DFT results

At the ωB97M-V//ωB97X-D3(BJ) level, the gas-phase dissociation WSCl2⁺ → WCl2 + S⁺ (remark: not checked against measurements; a ground state's spin is unsure) shows a dissociation energy at 0 K of 7.48 eV.
According to LAK on r2SCAN geometries, an In atom (bonded to 5 O; 2.97 Å from the defect) at an O vacancy (charge +2; the missing O was bonded to 2 In and 1 Ga; nearest metals Ga at 2.0 Å, Ga at 2.4 Å, In at 2.4 Å, In at 3.0 Å and Ga at 3.0 Å) in amorphous In-Ga-Zn-O (In:Ga:Zn = 1:3:2) (remark: such values missed their lab check, which had only other elements; a learned potential made the glass; includes a lasting rearrangement of the glass) has a quadrupole coupling C_Q of ¹¹⁵In of -186 MHz.
At the rev-vdW-DF2 level, a single Si adatom on θ-TaN(0001), with a full layer of NH in the places of the next N (remark: an idealized termination) shows a distance to the nearest N atom (at its lowest site) of 1.87 Å, a height above the clean surface's outermost atom (at its lowest site) of 0.16 Å, a Bader charge (at its lowest site) of 1.62 e and a magnitude of its Hirshfeld spin moment (at its lowest site) of 0.00 μB.
At the r²SCAN level, NiRhAs (space group P4/nmm) (r²SCAN geometry) shows a product ρλ of resistivity and mean free path (constant mean free path, along a) of 26.0 ×10⁻¹⁶ Ω m², a product ρλ of resistivity and mean free path (constant mean free path, along c) of 38.6 ×10⁻¹⁶ Ω m² and a product ρλ of resistivity and mean free path (constant mean free path, from the conductivity's mean over directions) of 29.2 ×10⁻¹⁶ Ω m².
According to DLPNO-CCSD(T)/CBS//B3LYP-D4 plus ωB97M-V/SMD solvation with no outer waters and a literature proton hydration energy, the deprotonation of aqueous [In(C₂H₃N₃)(H₂O)₅]³⁺ to give [In(C₂H₃N₃)(OH)(H₂O)₄]²⁺ and H⁺ (ligand, in any protonation state: 1,2,4-triazole) (remark: the same calculation in ωB97M-V/SMD missed its lab check; the method's mean absolute error on like measurements is 4.4 log units) has a pKa at 25 °C of -0.6.
According to r2SCAN+rVV10, wurtzite-structure Al₀.₆₇Sc₀.₃₃N with 16.7% of its cation sites occupied by Ga ((0001) film, εxx = εyy = +2%, single SQS cell (Al₂₄Sc₁₆Ga₈N₄₈), single ferroelectric domain) (remark: not checked against measurements) has a piezoelectric constant e33 of 3.07 C/m², a piezoelectric constant e31 of -0.66 C/m², a piezoelectric constant e15 of -0.13 C/m² and a piezoelectric constant e31,f of a clamped film of -2.88 C/m².
At the rev-vdW-DF2//r2SCAN+rVV10 level, the reaction Si2H6(g) → Si2H5* + H* (dissociative adsorption) at the two atoms of one dimer (bare Ge and bare Ge) on clean Ge(001)-2×1 (2.56 nm² cell) (remark: not checked against measurements) shows an adsorption energy before reaction (negative if bound) of -0.43 eV and a reaction energy (from the separated reactants to the product) of -1.41 eV.
According to rev-vdW-DF2, the reaction WCp2* + H* → W(Cp)* + CpH* on W(110) (remark: this method missed its lab check; the saddle is only one stage's, and another may be higher; DFT didn't follow the whole path) has an activation barrier from the separately adsorbed reactants of 1.95 eV.
According to rev-vdW-DF2//r2SCAN+rVV10, SiH₄* on rutile GeO₂(110) fluorinated with 5.6 on-top and 5.6 bridging F per nm² (coverage 0.93 × 10¹⁴ cm⁻², molecular state) (remark: not checked against measurements; depends on the slab's thickness) has an adsorption energy (negative if bound) of -0.17 eV.
According to ωB97M-V//ωB97X-D3(BJ), the unimolecular decomposition of the free VO cation to O + V⁺ (remark: not checked against measurements; unsure, as CCSD(T) disagrees) has a dissociation energy at 0 K of 5.48 eV.
According to ωB97M-V/C-PCM//B3LYP-D4, Si–O bond cleavage in SiF₃-OGe(OH)₃ (a cluster model of SiGe oxide) by aqueous HF₂⁻ (explicit solvation by 3 further H2O, 1 mol dm⁻³ etchant, by an associative mechanism) (remark: this method missed its lab check) has a Gibbs energy barrier at 25 °C (largest rise from the reactants or any minimum reached first) of 26.8 kJ/mol and a log10 of the Eyring rate per bond in s⁻¹ (25 °C, 1 mol/L of etchant) of 8.1.
At the ωB97X-D3(BJ) level, gaseous Pd(hfac)⁺ (singlet, cation of: (hexafluoroacetylacetonato)palladium) shows a Pd-O distance (center to ligand) of 1.904 Å and a O-Pd-O angle of 96 degrees.
According to r2SCAN on HSE06 geometries, Gaᵢ in GaN (charge +2, spin 1/2, about C3v symmetry, nucleus: N with 4 Ga at 1.93 to 1.95 Å, 5.85 Å from the atom with the most spin, mean of 3 alike) (remark: in a test radical the isotropic part was over 25% off the all-electron value) has an isotropic ¹⁴N hyperfine coupling a of 3.83 MHz and an axial ¹⁴N hyperfine coupling b (A∥ = a + 2b) of 0.42 MHz.
At the r²SCAN level, an O atom (bonded to 2 Ga and 1 Zn at 1.82 to 1.94 Å) in low-density a-InGaZnO₄ model with ρ = 5.53 g·cm⁻³ (no defects, quench #1) (remark: such values missed their lab check; a learned potential made the glass) shows a quadrupole coupling C_Q of ¹⁷O of 4.74 MHz and a field-gradient asymmetry η of 0.25.
According to CCSD(T)//ωB97X-D3(BJ), gaseous GeH2(C2H4) (name: (ethylene)dihydridogermanium) (remark: not checked against measurements) has a vertical ionization energy of 8.43 eV, an adiabatic ionization energy of 7.88 eV and an adiabatic electron affinity (the anion is rearranged) of 0.42 eV.
According to rev-vdW-DF2//r2SCAN+rVV10, the ligand transfer F* + GeCl4 → Cl* + GeFCl3, which hands Cl to a top Hf atom (originally bonded to 5 F and 3 O) on fluorinated m-HfO₂(1̄11) with 18.3 F/nm² (1.31 nm² surface cell) (remark: not checked against measurements; other bonds change too; the product has a lower form; the starting site has a lower form; the surface is metastable, as it has a lower form) has a reaction energy (from the separated reactants to the separated products) of 1.37 eV and a desorption energy of the gaseous product of 0.93 eV.